DFT results

Pb6SeS2Te3 (No. 8)
functional: r2SCAN
hole eff. mass (directional harmonic avg.): 0.180 m_e
ΔH_mix relative to Pb2SeTe (Cm) and Pb2STe (Cm): 3.968 meV per atom

InGaAlSb3 (indium gallium aluminum antimonide) (No. 44), (100) facet, 11.1 Å thick film
functional: PBEsol+D3
ionisation energy: 4.49 eV

Co3Pd intermetallic (No. 25), point defect Ni_Pd, 1/8 substitution
functional: LDA
density of electronic states g(E) within roughly 0.4 eV on either side of the Fermi level: 0.943 states/eV per atom
spin polarisation in the vicinity of the Fermi level: -54.00 %
net μ_spin per cell: 42.61 μB
max. atomic spin moment ms: 1.725 μB

CoNiSi4 (cobalt nickel silicide) (No. 12), (001) facet, 19.3 Å thick film
functional: PBEsol
density of electronic states g(E) within roughly 0.2 eV on either side of the Fermi level: 0.286 states/eV per atom

stumpflite (PtSb), (11-20) facet, 10.6 Å thick film
functional: PET-MAD-S 1.6 (machine-learned potential)
surface energy per unit area: 0.82 J/m2

HfZrTi2N4O2 (No. 1)
functional: PBE
theoretical density: 6.407 g/cm^3
average nearest-neighbor distance: 1.964 Å
lattice parameter a: 5.261 Å
b-axis length: 5.293 Å
lattice constant c: 5.666 Å
mean Zr–neighbor distance (6 nearest neighbors): 2.204 Å

HfSnO4, (010) film, about 7 Å thick ({100} on the underlying tetragonal axes)
functional: PBEsol
ionisation energy: 7.74 eV

CsRbSe (P4/nmm), (100) surface, 8.6 Å film
functional: PW91
electron affinity: 1.04 eV